First-principles data

When Zn and Ti co-doped wurtzite AlN (25% and 25% of cation sites, respectively) (stress-free, one quasi-random Al24Zn12Ti12N48 cell) is calculated with r2SCAN+rVV10 (remark: this method missed its lab check), the basal-plane high-frequency permittivity ε_∞,11, 3 ∥ c is 5.82 and the ε_zz^∞ (z ∥ c) is 6.11.
When Li and Al co-doped wurtzite ZnO (25% and 25% of cation sites, respectively) (stress-free, one quasi-random Zn24Li12Al12O48 cell) is calculated with DFT (PBEsol) (remark: the same calculation in r2SCAN+rVV10 missed its lab check), the basal-plane high-frequency permittivity ε_∞,11, 3 ∥ c is 3.82 and the ε_zz^∞ (z ∥ c) is 3.90.